Relaxed structures from a DFT study of Be on C's site next to Ge on C's site in C (Fd-3m)

They can include metastable forms and reference structures, such as a clean host or a free molecule. Learned potentials proposed many of the starting structures, and made any amorphous part.

A periodic cell (BeC254Ge), relaxed in r2SCAN:
256
Lattice="-7.1201 7.1201 7.1201 7.1201 -7.1201 7.1201 7.1201 7.1201 -7.1201" pbc="T T T"
C 6.23 6.228 -6.229
C 7.122 5.338 -5.338
C 5.34 7.12 -5.339
C 4.451 6.231 -4.45
C 6.23 4.449 -4.45
C 7.116 3.559 -3.558
C 5.34 5.339 -3.562
C 3.564 7.124 -3.561
C 2.672 2.671 -2.67
C 4.45 4.445 -2.675
C 7.999 4.452 -2.663
C 2.677 6.235 -2.674
C 6.228 6.23 -2.673
C 4.451 8.01 -2.673
C 2.67 9.79 -2.669
C 9.74 2.687 -2.616
C 3.559 1.779 -1.779
C 7.111 1.78 -1.776
C 1.787 3.567 -1.78
C 5.338 3.555 -1.784
C 3.562 5.333 -1.79
C 7.114 5.34 -1.781
C 5.339 7.116 -1.787
C 3.56 8.898 -1.782
C 1.781 10.678 -1.776
C 10.633 1.775 -1.745
C 8.865 3.562 -1.748
C 2.67 0.889 -0.888
C 6.226 0.891 -0.889
C 9.763 0.891 -0.865
C 0.901 2.68 -0.877
C 4.448 2.668 -0.89
C 7.989 2.671 -0.871
C 2.672 4.448 -0.891
C 6.225 4.442 -0.895
C 0.889 6.234 -0.889
C 4.447 6.212 -0.909
C 2.667 8.003 -0.9
C 0 -0.001 0.002
C 3.561 -0.003 0.003
C 7.117 0.005 0.001
C 10.672 0 0.009
C 1.784 1.78 0.006
C 5.336 1.779 0.002
C 8.883 1.78 0.017
C -0.001 3.567 0.009
C 3.559 3.557 0
C 7.108 3.557 0.008
C 1.776 5.334 -0.002
C 5.338 5.324 -0.015
C 3.556 7.089 -0.033
C 1.771 8.895 -0.008
C 0.002 10.678 0.003
C 4.432 7.956 0.842
C 6.235 -0.88 0.888
C 9.791 -0.888 0.894
C 0.891 0.889 0.892
C 4.449 0.889 0.892
C 8.004 0.894 0.899
C 11.568 0.89 0.894
C -0.892 2.671 0.894
C 2.671 2.668 0.893
C 6.223 2.669 0.895
C 9.786 2.671 0.896
C 0.887 4.448 0.894
C 4.448 4.444 0.887
C 8.007 4.447 0.893
C -0.895 6.235 0.899
C 2.661 6.216 0.883
C 6.228 6.205 0.865
C 0.879 8.003 0.888
C -0.891 9.79 0.892
C 2.668 9.765 0.89
C 0.896 11.564 0.896
C 5.344 7.085 1.735
C 3.485 8.757 1.707
C 3.571 -1.79 1.793
C 10.682 -1.779 1.781
C 7.15 -1.746 1.778
C 1.781 -0.003 1.782
C 5.341 0.003 1.781
C 8.906 0.011 1.784
C -0.001 1.779 1.781
C 3.56 1.779 1.781
C 7.115 1.781 1.786
C 10.68 1.783 1.783
C -1.784 3.559 1.783
C 1.778 3.557 1.781
C 5.336 3.557 1.781
C 8.898 3.56 1.784
C -0.012 5.333 1.784
C 3.555 5.333 1.776
C 7.119 5.332 1.774
C -1.782 7.124 1.786
C 1.745 7.089 1.778
C -0.004 8.898 1.781
C -1.78 10.679 1.781
C 1.789 10.668 1.793
C 2.668 -2.669 2.695
C 9.795 -2.667 2.669
C 6.283 -2.621 2.654
C 0.887 -0.888 2.673
C 4.453 -0.887 2.674
C 8.027 -0.87 2.669
C -0.891 0.89 2.67
C 2.67 0.889 2.67
C 6.228 0.893 2.673
C 9.794 0.896 2.671
C -2.671 2.67 2.672
C 0.888 2.668 2.67
C 4.449 2.669 2.671
C 8.008 2.671 2.673
C -0.897 4.445 2.671
C 2.666 4.444 2.669
C 6.228 4.447 2.669
C -2.672 6.231 2.673
C 0.869 6.212 2.669
C 4.445 6.222 2.666
C -0.894 8.01 2.673
C 2.62 7.956 2.654
C -2.67 9.79 2.671
C 0.886 9.786 2.674
C 7.154 -3.514 3.566
C 1.771 -1.772 3.566
C 5.342 -1.766 3.564
C 8.915 -1.764 3.56
C -0.002 0.001 3.559
C 3.56 0.003 3.562
C 7.123 0.007 3.561
C -1.781 1.78 3.559
C 1.78 1.779 3.558
C 5.339 1.781 3.561
C 8.9 1.783 3.562
C -3.56 3.559 3.562
C -0.005 3.555 3.559
C 3.56 3.557 3.558
C 7.119 3.56 3.562
C -1.784 5.339 3.562
C 1.763 5.324 3.56
C 5.334 5.335 3.556
C -3.561 7.12 3.562
C -0.009 7.116 3.561
C 3.513 7.085 3.566
C -1.782 8.9 3.561
C 1.765 8.897 3.564
C -3.558 10.679 3.558
C 3.485 -3.486 3.703
C 8.034 -2.644 4.45
C 0.889 0.891 4.447
C 8.009 0.893 4.45
C -0.892 2.668 4.448
C 2.674 2.669 4.445
C 0.884 4.442 4.446
C -0.894 6.23 4.45
C 2.643 6.205 4.45
C 6.223 6.22 4.444
C 6.268 -4.314 4.49
C 4.432 -2.621 4.504
C 2.667 -0.88 4.457
C 6.232 -0.881 4.454
C 4.451 0.893 4.45
C 6.229 2.67 4.45
C -2.671 4.449 4.451
C 4.447 4.447 4.45
C 8.011 4.449 4.451
C -4.45 6.228 4.451
C -2.672 8.01 4.45
C 0.88 8.007 4.454
C 4.313 7.971 4.489
C -0.894 9.788 4.45
C 7.123 -1.768 5.345
C 1.779 0.005 5.339
C 5.339 0.007 5.344
C 8.899 0.002 5.336
C 0.003 1.78 5.333
C 3.564 1.781 5.337
C 7.118 1.782 5.34
C -1.78 3.559 5.338
C 1.786 3.557 5.33
C 5.34 3.56 5.341
C -3.559 5.338 5.344
C -0.003 5.34 5.336
C 3.552 5.332 5.34
C 7.12 5.339 5.341
C -5.34 7.119 5.341
C -1.783 7.121 5.34
C 1.767 7.116 5.345
C 7.135 -5.316 5.356
C 5.344 -3.514 5.375
C 3.556 -1.746 5.372
C 5.314 7.104 5.356
C 6.223 -6.224 6.24
C 4.445 -4.446 6.238
C 2.661 -2.662 6.245
C 0.889 -0.891 6.226
C 4.447 -0.87 6.249
C -0.888 0.887 6.222
C 2.677 0.894 6.225
C 6.228 0.893 6.231
C -2.667 2.666 6.228
C 0.907 2.671 6.211
C 4.451 2.671 6.23
C 8.007 2.667 6.228
C -4.446 4.444 6.238
C 2.671 4.447 6.229
C 6.23 4.449 6.232
C -0.885 4.452 6.22
C -6.231 6.229 6.231
C -2.669 6.232 6.228
C 0.885 6.229 6.231
C 4.438 6.218 6.243
C 6.228 -2.644 6.255
C 5.334 -5.335 7.125
C 3.555 -3.556 7.128
C 1.776 -1.777 7.126
C 5.338 -1.764 7.137
C 0.003 -0.005 7.109
C 3.562 0.011 7.128
C 7.114 0.002 7.121
C -1.778 1.777 7.107
C 1.795 1.78 7.105
C 5.34 1.783 7.122
C -3.549 3.548 7.131
C 0.03 3.562 7.087
C 3.562 3.56 7.12
C -5.336 5.335 7.126
C -1.776 5.348 7.112
C 1.785 5.343 7.118
C 5.339 5.335 7.126
C 4.448 -2.667 8.017
C 2.672 -0.888 8.013
C 0.914 0.891 7.985
C 4.45 0.896 8.015
C -0.837 2.687 7.962
C 2.675 2.671 8.007
C 4.451 4.448 8.013
C -2.647 4.451 8.01
C 0.903 4.458 8.003
C -4.446 6.222 8.016
C -1.639 3.634 8.827
C 3.559 -1.779 8.904
C 1.787 0 8.894
C 0.034 1.775 8.855
C 3.562 1.783 8.901
C 1.786 3.564 8.897
C -0.852 0.851 9.654
C 2.671 -2.672 9.792
C 0.901 -0.902 9.78
C 2.672 0.89 9.789
C 0.897 2.674 9.786
Ge -2.484 2.483 9.978
C 1.784 -1.785 10.68
C 0.014 -0.016 10.656
C 1.784 1.785 10.676
Be -1.341 1.34 11.121
C 0.899 0.896 11.565

A periodic cell (BeC254Ge, charge -1, net moment 1 μB), relaxed in r2SCAN:
256
Lattice="-7.1201 7.1201 7.1201 7.1201 -7.1201 7.1201 7.1201 7.1201 -7.1201" pbc="T T T"
C 6.229 6.228 -6.227
C 7.118 5.341 -5.338
C 5.339 7.12 -5.339
C 6.228 4.449 -4.449
C 4.451 6.23 -4.45
C 7.115 3.56 -3.558
C 5.339 5.339 -3.561
C 3.564 7.124 -3.56
C 2.672 2.67 -2.669
C 4.449 4.445 -2.675
C 7.997 4.454 -2.663
C 2.677 6.234 -2.674
C 6.227 6.231 -2.672
C 4.451 8.011 -2.672
C 2.67 9.79 -2.67
C 9.745 2.686 -2.622
C 3.56 1.78 -1.78
C 7.113 1.78 -1.777
C 1.788 3.564 -1.776
C 5.338 3.555 -1.783
C 3.562 5.333 -1.789
C 7.114 5.34 -1.78
C 5.339 7.117 -1.785
C 3.559 8.898 -1.784
C 10.648 1.767 -1.749
C 8.868 3.56 -1.749
C 2.671 0.89 -0.887
C 6.227 0.892 -0.89
C 9.767 0.892 -0.866
C 0.911 2.671 -0.868
C 4.449 2.668 -0.89
C 7.991 2.671 -0.872
C 2.673 4.447 -0.891
C 6.225 4.442 -0.894
C 0.889 6.232 -0.89
C 4.448 6.212 -0.908
C 2.665 8.004 -0.901
C -0.002 0.001 0.001
C 3.56 0.001 0
C 7.119 0.005 0
C 10.675 -0.003 0.01
C 1.79 1.782 0.012
C 5.337 1.78 0.001
C 8.885 1.779 0.016
C 0.002 3.564 0.01
C 3.561 3.557 0.002
C 7.11 3.557 0.008
C 1.777 5.334 -0.001
C 5.34 5.325 -0.013
C 3.559 7.09 -0.031
C 1.757 8.898 -0.021
C 4.433 7.963 0.847
C 2.671 -0.891 0.893
C 6.235 -0.878 0.886
C 9.792 -0.889 0.894
C 0.891 0.89 0.893
C 4.449 0.891 0.891
C 8.005 0.894 0.898
C 11.569 0.89 0.893
C -0.891 2.67 0.893
C 2.675 2.668 0.897
C 6.224 2.67 0.895
C 9.787 2.67 0.896
C 0.888 4.447 0.894
C 4.449 4.445 0.889
C 8.008 4.446 0.893
C -0.895 6.234 0.898
C 2.663 6.216 0.885
C 6.227 6.207 0.869
C 0.877 8.004 0.886
C -0.892 9.79 0.891
C 2.644 9.768 0.866
C 0.89 11.568 0.893
C 5.352 7.09 1.75
C 3.449 8.767 1.671
C 3.564 -1.778 1.786
C 10.682 -1.781 1.782
C 7.149 -1.749 1.78
C 1.778 0.001 1.782
C 5.341 0.004 1.78
C 8.906 0.009 1.784
C -0.001 1.78 1.781
C 3.562 1.78 1.784
C 7.116 1.781 1.785
C 10.681 1.782 1.783
C -1.783 3.558 1.783
C 1.78 3.557 1.782
C 5.337 3.558 1.782
C 8.9 3.558 1.783
C -0.01 5.333 1.784
C 3.558 5.334 1.779
C 7.122 5.331 1.777
C -1.782 7.124 1.785
C 1.747 7.09 1.78
C -0.005 8.899 1.78
C -1.781 10.677 1.784
C 1.777 10.675 1.786
C 9.794 -2.668 2.67
C 2.644 -2.645 2.693
C 6.277 -2.626 2.655
C 0.879 -0.88 2.674
C 4.451 -0.885 2.673
C 8.027 -0.872 2.669
C -0.893 0.892 2.671
C 2.67 0.891 2.671
C 6.229 0.893 2.672
C 9.794 0.895 2.671
C -2.67 2.669 2.671
C 0.889 2.668 2.67
C 4.45 2.669 2.672
C 8.009 2.67 2.672
C -0.896 4.445 2.671
C 2.667 4.445 2.67
C 6.229 4.447 2.67
C -2.671 6.23 2.672
C 0.871 6.212 2.669
C 4.448 6.225 2.669
C -0.894 8.011 2.672
C 2.625 7.963 2.655
C -2.67 9.789 2.672
C 0.884 9.788 2.673
C 7.149 -3.529 3.573
C 1.757 -1.758 3.562
C 5.34 -1.768 3.562
C 8.914 -1.766 3.561
C -0.006 0.005 3.559
C 3.559 0.004 3.562
C 7.122 0.006 3.56
C -1.781 1.78 3.559
C 1.78 1.78 3.559
C 5.339 1.781 3.56
C 8.9 1.782 3.561
C -3.558 3.557 3.56
C -0.005 3.555 3.56
C 3.561 3.558 3.559
C 7.119 3.559 3.561
C -1.783 5.339 3.561
C 1.765 5.325 3.561
C 5.338 5.337 3.559
C -3.56 7.12 3.561
C -0.007 7.117 3.56
C 3.528 7.09 3.573
C -1.782 8.9 3.56
C 1.767 8.899 3.562
C -3.559 10.678 3.559
C 3.449 -3.451 3.693
C 8.032 -2.648 4.448
C 0.888 0.892 4.448
C 8.008 0.892 4.448
C -0.892 2.668 4.448
C 2.674 2.67 4.445
C 6.227 2.67 4.449
C -2.671 4.449 4.45
C 0.885 4.442 4.446
C -0.893 6.231 4.448
C 2.647 6.207 4.448
C 6.226 6.224 4.448
C -2.671 8.012 4.449
C 6.306 -4.344 4.528
C 4.433 -2.626 4.498
C 2.665 -0.878 4.457
C 6.231 -0.884 4.453
C 4.451 0.893 4.45
C 4.449 4.447 4.451
C 8.011 4.448 4.45
C -4.449 6.228 4.45
C 4.343 7.933 4.528
C 0.883 8.008 4.453
C -0.894 9.788 4.45
C 7.123 -1.772 5.344
C 1.779 0.005 5.34
C 5.339 0.006 5.344
C 8.899 0 5.335
C 0.002 1.78 5.335
C 3.564 1.781 5.337
C 7.114 1.782 5.335
C -1.78 3.56 5.336
C 1.786 3.557 5.331
C 5.339 3.559 5.341
C 8.898 3.559 5.339
C -3.56 5.341 5.339
C -0.001 5.34 5.335
C 3.555 5.331 5.344
C 7.118 5.339 5.34
C -5.34 7.121 5.34
C -1.783 7.125 5.335
C 1.771 7.116 5.344
C 7.142 -5.314 5.364
C 5.352 -3.529 5.371
C 3.559 -1.749 5.371
C 5.313 7.097 5.364
C 6.226 -6.227 6.237
C 4.448 -4.449 6.236
C 2.663 -2.664 6.244
C 0.889 -0.89 6.228
C 4.448 -0.872 6.248
C -0.889 0.888 6.224
C 2.677 0.894 6.226
C 6.227 0.892 6.23
C -2.669 2.668 6.225
C 0.907 2.671 6.212
C 4.451 2.67 6.23
C 7.999 2.667 6.22
C -4.449 4.448 6.232
C 2.672 4.446 6.229
C 6.229 4.448 6.233
C -0.885 4.454 6.219
C -6.231 6.23 6.23
C -2.668 6.24 6.22
C 0.887 6.23 6.23
C 6.227 -2.648 6.254
C 4.448 6.208 6.252
C 5.338 -5.339 7.124
C 3.558 -3.559 7.126
C 1.777 -1.778 7.126
C 5.34 -1.766 7.136
C 0.003 -0.004 7.113
C 3.562 0.009 7.128
C 7.114 0 7.12
C -1.78 1.779 7.109
C 1.794 1.779 7.107
C 5.339 1.782 7.122
C -3.556 3.555 7.119
C 0.029 3.56 7.089
C 3.562 3.558 7.122
C 7.118 3.559 7.12
C -5.339 5.338 7.122
C 1.785 5.342 7.119
C 5.337 5.329 7.132
C -1.779 5.362 7.099
C 4.449 -2.668 8.016
C 2.673 -0.889 8.013
C 0.912 0.892 7.989
C 4.449 0.895 8.015
C -0.844 2.686 7.967
C 2.674 2.67 8.009
C 4.451 4.444 8.017
C -2.649 4.475 7.986
C 0.903 4.456 8.005
C -1.648 3.67 8.791
C 3.561 -1.781 8.903
C 1.788 -0.003 8.897
C 0.029 1.767 8.87
C 3.561 1.782 8.902
C 1.785 3.561 8.899
C -0.814 0.813 9.684
C 2.675 -2.676 9.793
C 0.911 -0.912 9.789
C 2.672 0.89 9.79
C 0.894 2.671 9.789
Ge -2.585 2.584 9.877
C 1.79 -1.792 10.678
C 0.022 -0.023 10.655
C 1.782 1.781 10.679
Be -1.5 1.499 10.961
C 0.895 0.893 11.568

A periodic cell (BeC254Ge, charge -2), relaxed in r2SCAN:
256
Lattice="-7.1201 7.1201 7.1201 7.1201 -7.1201 7.1201 7.1201 7.1201 -7.1201" pbc="T T T"
C 6.228 6.227 -6.226
C 7.114 5.343 -5.338
C 5.338 7.12 -5.338
C 6.227 4.449 -4.448
C 4.45 6.23 -4.449
C 7.114 3.561 -3.558
C 5.338 5.339 -3.56
C 3.563 7.123 -3.56
C 2.671 2.669 -2.669
C 6.227 2.669 -2.67
C 4.449 4.445 -2.674
C 7.996 4.456 -2.664
C 2.675 6.233 -2.674
C 6.225 6.232 -2.67
C 4.45 8.011 -2.672
C 9.753 2.688 -2.633
C 3.56 1.781 -1.78
C 7.115 1.781 -1.778
C 10.665 1.762 -1.758
C 1.788 3.561 -1.774
C 5.339 3.556 -1.782
C 8.871 3.558 -1.753
C 3.562 5.333 -1.787
C 7.113 5.341 -1.779
C 5.338 7.118 -1.783
C 3.558 8.899 -1.784
C 2.673 0.891 -0.886
C 6.228 0.893 -0.892
C 9.773 0.894 -0.871
C 0.919 2.664 -0.86
C 4.449 2.669 -0.89
C 7.993 2.672 -0.874
C 2.673 4.447 -0.89
C 6.225 4.444 -0.892
C 4.447 6.214 -0.905
C 2.663 8.005 -0.902
C -0.002 0 0.003
C 3.561 0.004 -0.002
C 7.12 0.006 -0.001
C 10.678 -0.006 0.01
C 1.796 1.784 0.018
C 5.339 1.781 0.001
C 8.888 1.778 0.014
C 0.004 3.561 0.01
C 3.562 3.558 0.003
C 7.111 3.557 0.007
C 1.778 5.335 -0.001
C 5.341 5.327 -0.01
C 3.561 7.093 -0.027
C 1.747 8.902 -0.032
C 2.628 9.769 0.85
C 2.669 -0.887 0.891
C 6.234 -0.877 0.884
C 9.792 -0.889 0.894
C 0.892 0.891 0.894
C 4.45 0.892 0.891
C 8.006 0.894 0.897
C 11.57 0.889 0.893
C -0.89 2.669 0.893
C 2.679 2.668 0.9
C 6.225 2.67 0.895
C 9.789 2.669 0.894
C 0.888 4.447 0.894
C 4.45 4.446 0.89
C 8.008 4.446 0.893
C -0.895 6.233 0.897
C 2.665 6.219 0.886
C 6.225 6.211 0.875
C 0.876 8.005 0.884
C 4.431 7.973 0.854
C 0.885 11.57 0.891
C 3.426 8.787 1.647
C 3.559 -1.77 1.78
C 7.146 -1.753 1.782
C 10.681 -1.783 1.784
C 1.776 0.004 1.782
C 5.34 0.004 1.779
C 8.906 0.008 1.784
C -0.001 1.781 1.782
C 3.564 1.782 1.785
C 7.116 1.78 1.784
C 10.681 1.78 1.782
C -1.782 3.558 1.782
C 1.782 3.558 1.784
C 5.339 3.559 1.783
C 8.902 3.557 1.782
C -0.009 5.333 1.784
C 3.56 5.337 1.782
C 7.125 5.331 1.779
C -1.781 7.123 1.784
C 1.751 7.093 1.782
C 5.357 7.098 1.766
C -0.006 8.899 1.779
C -1.783 10.675 1.785
C 1.769 10.68 1.78
C 9.792 -2.67 2.671
C 2.628 -2.629 2.691
C 6.266 -2.634 2.653
C 0.872 -0.873 2.674
C 4.449 -0.884 2.67
C 8.025 -0.874 2.669
C -0.895 0.894 2.671
C 2.67 0.892 2.672
C 6.228 0.892 2.671
C 9.794 0.894 2.67
C -2.669 2.668 2.671
C 0.889 2.669 2.671
C 4.451 2.67 2.672
C 8.009 2.669 2.671
C -0.895 4.445 2.67
C 2.668 4.446 2.671
C 6.23 4.448 2.671
C -2.671 6.23 2.671
C 0.873 6.214 2.669
C 4.451 6.229 2.673
C -0.893 8.011 2.671
C 2.632 7.973 2.653
C -2.671 9.788 2.672
C 0.883 9.79 2.67
C 7.141 -3.546 3.579
C 5.338 -1.773 3.559
C 8.912 -1.769 3.562
C 1.747 -1.748 3.558
C -0.01 0.009 3.559
C 3.558 0.004 3.562
C 7.121 0.003 3.56
C -1.782 1.781 3.559
C 1.78 1.781 3.56
C 5.338 1.781 3.56
C 8.9 1.78 3.559
C -3.556 3.555 3.559
C -0.004 3.556 3.56
C 3.561 3.559 3.56
C 7.119 3.559 3.56
C -1.782 5.339 3.559
C 1.768 5.327 3.562
C 5.34 5.338 3.562
C -3.56 7.12 3.56
C -0.005 7.118 3.56
C 3.545 7.098 3.579
C -1.782 8.901 3.56
C 1.772 8.901 3.559
C -3.56 10.678 3.56
C 3.426 -3.427 3.674
C 8.028 -2.654 4.447
C 0.887 0.894 4.45
C 4.45 0.892 4.45
C 8.007 0.891 4.447
C -0.892 2.669 4.448
C 2.674 2.67 4.446
C 6.225 2.669 4.447
C 9.79 2.669 4.448
C -2.67 4.449 4.448
C 0.886 4.444 4.446
C 8.012 4.446 4.449
C -4.447 6.227 4.449
C -0.892 6.232 4.447
C 2.653 6.211 4.446
C -2.67 8.014 4.447
C 6.327 -4.379 4.548
C 4.431 -2.634 4.487
C 2.663 -0.877 4.456
C 6.229 -0.887 4.451
C 4.45 4.448 4.451
C 6.231 6.222 4.452
C 4.378 7.912 4.548
C 0.886 8.01 4.451
C 7.121 -1.776 5.343
C 1.778 0.006 5.341
C 5.338 0.003 5.342
C 8.898 -0.001 5.335
C 0.001 1.781 5.337
C 3.563 1.78 5.338
C 7.11 1.781 5.331
C -1.78 3.561 5.336
C 1.786 3.557 5.333
C 5.338 3.559 5.34
C 8.896 3.558 5.336
C -3.559 5.343 5.336
C 0 5.341 5.335
C 3.558 5.331 5.346
C 7.118 5.337 5.34
C -5.338 7.121 5.34
C -1.782 7.129 5.331
C 1.775 7.118 5.343
C 7.151 -5.315 5.373
C 5.357 -3.546 5.363
C 3.561 -1.753 5.367
C 5.314 7.088 5.373
C 6.231 -6.232 6.239
C 4.451 -4.452 6.232
C 2.665 -2.666 6.242
C 6.225 -2.654 6.25
C 0.888 -0.889 6.23
C 4.447 -0.874 6.246
C 8.008 -0.89 6.229
C -0.891 0.89 6.227
C 2.675 0.894 6.228
C 6.225 0.891 6.228
C -2.671 2.67 6.225
C 0.905 2.672 6.215
C 4.45 2.669 6.23
C 7.992 2.666 6.213
C -4.451 4.45 6.227
C 2.672 4.446 6.23
C 6.228 4.446 6.234
C -0.886 4.456 6.218
C -6.231 6.23 6.23
C -2.667 6.247 6.213
C 0.889 6.231 6.229
C 4.455 6.2 6.26
C 5.34 -5.342 7.122
C 3.56 -3.561 7.124
C 1.778 -1.779 7.126
C 5.341 -1.769 7.134
C 0.001 -0.002 7.117
C 3.562 0.008 7.127
C 7.113 -0.001 7.119
C -1.782 1.781 7.113
C 1.792 1.778 7.11
C 5.338 1.78 7.121
C -3.562 3.56 7.11
C 0.026 3.558 7.093
C 3.56 3.557 7.123
C 7.114 3.558 7.118
C -5.341 5.34 7.12
C 1.784 5.341 7.12
C 5.335 5.323 7.138
C -1.783 5.372 7.088
C 4.45 -2.67 8.014
C 2.673 -0.889 8.013
C 0.908 0.894 7.995
C 4.449 0.894 8.015
C -0.855 2.688 7.974
C 2.672 2.669 8.01
C 6.227 2.669 8.011
C 4.451 4.44 8.02
C -2.651 4.491 7.97
C 0.9 4.454 8.006
C -1.668 3.693 8.767
C 3.562 -1.783 8.902
C 1.788 -0.006 8.899
C 0.021 1.762 8.886
C 3.56 1.78 8.903
C 1.782 3.559 8.902
C -0.794 0.792 9.719
C 2.679 -2.68 9.793
C 0.919 -0.92 9.796
C 2.671 0.889 9.791
Ge -2.622 2.621 9.839
C 0.89 2.668 9.793
C 1.796 -1.797 10.677
C 0.031 -0.032 10.655
C 1.781 1.778 10.682
Be -1.582 1.58 10.88
C 0.897 0.888 11.572
